DFT results

| Compound | Symmetry | System | Functional | Remark | Result |
|---|---|---|---|---|---|
| cubic GaP | - | Si<sub>i</sub> center | r2SCAN with HSE06 band edges | a lower state may be missing; a further charge may be stable | most positive stable charge state 2 e |
| diamond cubic Si | - | (Fe<sub>i</sub> + H<sub>i</sub>) complex, charge +2, spin 3/2, about Cs symmetry, nucleus: Fe with 10 Si at 2.42 to 2.81 Å, part of the defect and with the most spin | DD-PBE0 on HSE06 geometries | - | N↑ − N↓ in the atom's Voronoi cell 2.505 electrons |
| Cl⁻ production by DEA to gas-phase InClI with InI as the neutral fragment | - | - | CCSD(T)//ωB97X-D3(BJ) | not checked against measurements | thermochemical onset at 0 K -1.57 eV |
| amorphous HfO2 with 6.7 OH per nm² | - | tetrakis(dimethylamido)hafnium adsorbed on a full inhibitor layer of hexamethyldisilazane (bound by SiMe3(NHSiMe3) + H* → SiC3H9* + SiC3H11N; 2.5 per nm²), less one molecule per cell,, 1.19 nm² cell, gas at 10 Pa | transition-state theory on r2SCAN+rVV10 | not checked against measurements; one patch of a glass that a learned potential made; with estimated vibrations | common logarithm of the fraction of sites occupied by the intact molecule at equilibrium at 250 °C, disregarding reactions -6.2 |
| Al1 Co1 | Pm-3m | randomly located cobalt vacancy defects (V_Co), Co-site fraction 6%, overall site fraction 2.8/100 | PBEsol | - | minimum Co–Co nearest-neighbor distance 2.72 angstrom; closest Co···Al contact 2.38 angstrom; minimum Al–Al nearest-neighbor distance 2.65 angstrom |
| OH-terminated amorphous InGaZnO<sub>4</sub> (6.9 OH nm⁻²) | - | Si atom (in H8NSi3; bonded to 2 H and N, and to O of the surface) of reacted trisilylamine (split into H8NSi3 (on O) and H (on Ga)), areal coverage of 0.86 per square nanometer | HSE06 ΔSCF on r2SCAN+rVV10 geometries | not checked against measurements; one small patch, and a learned potential made the glass; the surface is metastable, as it has a lower form; other products may be lower | ΔE<sub>B</sub>(Si 2p3/2) relative to gaseous SiH<sub>3</sub>(NSi<sub>2</sub>H<sub>6</sub>) (reference Si bound to 3 H and N) -0.88 eV |
| gas-phase reaction Cr(acac)3 → Cr(acac)2 + acac | - | acac: acetylacetonato | r2SCAN-D4//PBE0-D3(BJ) | not checked against measurements | DH_298 (bond dissociation enthalpy) 347.5 kJ/mol |
| aqueous cleavage of the Si-O bond of Si(OSi(OH)3)(OH)2-OSi(OH)3 (a cluster model of SiO2) by HF with H3O⁺ | - | 3 additional explicit water molecules, 1 M preassociated etchant, associative pathway | r2SCAN-D4/SMD//B3LYP-D4 | this method missed its lab check | ΔG(separated reactants → reactant complex) at 25 °C 7.9 kJ/mol; free energy of TS1 (Si–F formation with H transfer) relative to the isolated reactants at 25 °C 47.1 kJ/mol; G<sub>rel</sub> of the 1st intermediate (adduct, T = 25 °C, referenced to separated reactants) 21.0 kJ/mol; ΔG(IM2) relative to isolated reactants (adduct, T = 25 °C) 39.4 kJ/mol; ΔG(separated reactants → adduct IM3) at 25 °C 34.9 kJ/mol; relative Gibbs energy of TS4 (Si-O bond breaking, 25 °C, separated reactants set to zero) 36.6 kJ/mol |
| cubic Y2O3 | Ia-3 | interstitial As, in the lowest form on its migration path | r2SCAN | a rival form or path lies close; not checked against measurements | lowest of the three principal elastic dipole components, charge -1, Fermi level pinned to the VBM (positive = lattice dilation) 19.8 eV; intermediate principal value of the elastic dipole tensor (positive = expansive) for charge state -1, Fermi level at the VBM 21.9 eV; maximum eigenvalue of the elastic dipole tensor P<sub>ij</sub> for q = -1 and E<sub>F</sub> = E<sub>VBM</sub> (positive = expansive) 29.3 eV |
| O vacancy near the Al<sub>2</sub>O<sub>3</sub>/cation-terminated In<sub>0.5</sub>Ga<sub>0.5</sub>As(001) interface | - | 0.8 Å into the amorphous Al2O3 from interface 2, the lower cation-terminated (001) face of In0.5Ga0.5As against Al2O3, at a site bonded to 1 Al + 1 Ga + 1 In | HSE06 | one site in one model; one charge is only metastable; includes a wider rearrangement of the stack; this method missed its lab check | (-1/-2) charge transition level above the VBM of In<sub>0.5</sub>Ga<sub>0.5</sub>As 0.98 eV; (-1/-2) charge transition level below the CBM of In<sub>0.5</sub>Ga<sub>0.5</sub>As -0.46 eV; defect level (-1/-2) above E<sub>V</sub> of a-Al<sub>2</sub>O<sub>3</sub> 2.95 eV; depth of the (-1/-2) defect level below the conduction band edge of amorphous Al<sub>2</sub>O<sub>3</sub> 2.49 eV |
| aqueous conversion of [Mn(NH2OH)(H2O)5]²⁺ (octahedral, sextet, ligand bound by 1 O on N, protonated at amine N) to [Mn(NH2OH)(H2O)5]²⁺ (octahedral, sextet, ligand bound by 1 O on NH, protonated at coordinated O on N) | - | ligand, in any protonation state: hydroxylamine | r2SCAN-D4/SMD//B3LYP-D4 with no outer waters | not checked against measurements | Gibbs energy change under standard-state conditions at 25 °C 13.3 kJ/mol |
| breakdown of COH already adsorbed on cobalt (0001) into OH* and adsorbed C | - | - | optB88-vdW//rev-vdW-DF2 | not checked against measurements | Δ<sub>r</sub>E for separately adsorbed species -0.07 eV |
| the gas-phase reaction InBr3 + HF → InFBr2 + HBr | - | - | transition-state theory on CCSD(T)//ωB97M-V | not checked against measurements; the saddle lies below the separated products; a lower saddle may have been missed; the barrier from the reactants' complex may be much higher | log10(k′/s⁻¹), with k′ the pseudo-first-order rate constant at 100 Pa co-reactant and 200 °C -0.9; log10(k′/s⁻¹), with k′ the pseudo-first-order rate constant at 100 Pa co-reactant and 300 °C 0.1; log10(k′/s⁻¹), with k′ the pseudo-first-order rate constant at 100 Pa co-reactant and 400 °C 0.6 |
| reaction Co(Me-amd)2(g) + SiHCl3(g) → CoSi(s) + 2 CH3NCNCH3(g) + C2H4(g) + 3 HCl(g) | - | Me-amd: N,N'-dimethylacetamidinate | RPBE//rev-vdW-DF2 | this method missed its lab check, putting depositions too far uphill | reaction energy (electronic) 2.63 eV; reaction free energy at 200 °C with each gas at 1 bar -0.45 eV; reaction free energy at 300 °C with each gas at 1 bar -1.02 eV; reaction free energy at 400 °C with each gas at 1 bar -1.59 eV |
| a-SiO<sub>2</sub> (4.1 OH/nm²) | - | band of the rock of CH3 bonded to N (the 2nd highest in wavenumber of 4 such; 2 modes per cell) at the reacting site before the step O-H* + O-SiMe2(NMe2)* → (O)2SiMe2* + HNMe2 (earlier: SiMe2(NMe2)2 binds at O-H and loses NMe2 as HNMe2), 1.5 nm² supercell | PBEsol | not checked against measurements; one small patch, and a learned potential made the glass | IR intensity per cell with the field normal to the surface 49 km/mol |
| OH-terminated 4H-SiC(0001) (one OH per surface Si atom) | - | surface C atom (bonded to O and 3 Si; 2.2 Å below the adsorbate-free surface's top heavy atom) beside reacted F2 (split into F (on Si) and HF (with H from the slab, with no bond to the surface)), areal coverage of 1.02 per square nanometer | PBEsol ΔSCF on r2SCAN+rVV10 geometries | an idealized termination; other products may be lower | C 1s core-level binding energy (CLBE, from the surface's pre-adsorption vacuum level, aligned to one measured peak) 289.22 eV; C 1s CLS relative to the substrate component 1.36 eV |
| a single Ru adatom on Ag(100) | - | - | r2SCAN+rVV10 | - | d<sub>TS</sub>(ad–Ag), shortest, lowest-barrier hop 2.61 angstrom; elevation above the unadsorbed surface's outermost atom at the activated state of the easiest hop 1.96 angstrom; q<sub>Bader</sub> at the saddle point of the easiest hop 0.14 e; size of the adatom's Hirshfeld spin moment at the activated state of the easiest hop 2.92 μ_B |
| In-Ga-Zn oxide (amorphous, 2:1:2 metal atomic ratio) | - | In atom (with a share of the trapped electrons; neighbours O at 2.02, 2.11, 2.12 and 2.19 Å; nearest metal Zn at 2.96 Å; 2.21 Å from the defect) at an O vacancy holding one H (charge -1; as H on metal; the missing O was bonded to 3 In and 1 Ga; nearest metals Ga at 1.6 Å, In at 2.2 Å, In at 2.4 Å, In at 2.5 Å and Ga at 3.4 Å) | r2SCAN ΔSCF | not checked against measurements; a learned potential made the glass; the structure isn't a minimum in HSE06; it may ionize in a larger cell; metals trap two of the electrons, and in HSE06 such forms are almost never as stable as charge +1; without the cell's charged background, about 0.2 eV higher per unit of positive charge | In 3d core-level shift (CLS) from the mean In binding energy in the pristine film -0.21 eV |
| substitutional iridium on an molybdenum site in a-Mo<sub>2</sub>C | - | avg. over sites | r2SCAN | not checked against measurements; a learned potential made the glass; sites were chosen for an easy hop of the host's atom | migration barrier into a neighboring Mo vacancy 0.83 eV |
| monoclinic Ga<sub>2</sub>O<sub>3</sub> | - | Te<sub>O</sub> center, 3-coordinate O site, mean O–Ga bond length 1.91 Å, spin-only moments 1 μB (charge +1) and 0 μB (charge 0) | HISS | one charge is never the lowest (negative U); the host also self-traps holes; such barriers missed their lab check, and real ones can be far lower | Marcus-theory energy barrier to hole capture, initial charge 0 0.56 eV |
| w-AlN | - | H<sub>i</sub> center, charge state +1 | r2SCAN + T-matrix | not checked against measurements; the defect's scattering is probably a little low; a weak resonance can come from the cell's size; rough, as an atom is too loosely held to be harmonic | resonance frequency for phonon scattering 3.4 THz |
| clean (110) surface of tungsten | - | reaction [C4H9O3P]H* + HfCp2Me2 → [C4H9O3P]Hf(C5H5)2Me* + CH4 (HfCp2Me2 = bis(cyclopentadienyl)dimethylhafnium) at a full inhibitor layer of butylphosphonic acid (bound by BuPO3H2 → PC4H10O3* + ½ H2; 5.4 per nm²), less one molecule per cell,, A = 1.48 nm², P = 10 Pa | transition-state theory on r2SCAN+rVV10 | not checked against measurements; its electronic state is in doubt; the reference layer relaxed to a lower form; with estimated vibrations | lg(r<sub>net</sub> / s⁻¹) per site, competing pathways excluded, T = 150 °C -18.4; lg(r<sub>net</sub> / s⁻¹) per site, competing pathways excluded, T = 250 °C -15.7; lg(r<sub>net</sub> / s⁻¹) per site, competing pathways excluded, T = 350 °C -13.8 |
| a shorted capacitor of polar (Pca21) Hf0.5Zr0.5O2 (001) between Mo(110) electrodes | - | 8 cation planes thick, ordered alloy, bcc Mo strained to fit the film, abrupt single-domain model, polarization counted from cubic fluorite, with 1/2 F added for each outermost cation at its top interface, polarized toward the top interface | RPBE on r2SCAN+rVV10 geometries | the same calculation in HSE06 missed its lab check | electron barrier height for polarization directed away from the interface 1.48 eV; electron barrier Φ<sub>e</sub> at the interface with positive bound polarization charge 1.57 eV; E<sub>F</sub> − E<sub>V</sub> at the interface that the polarisation points away from 2.67 eV; Φ<sub>p</sub> (P pointing toward the interface) 2.58 eV |
| reaction Ir(C2H4)2Cp(g) + 4 AlH(CH3)2(g) → IrAl(s) + AlCp(g) + 2 Al(CH3)3(g) + 2 C2H4(g) + H2(g) + 2 CH4(g) | - | - | ωB97M-V with measured sublimation enthalpies and rev-vdW-DF2's formation energy of the solid | this method missed its lab check | reaction enthalpy at 298 K -3.95 eV |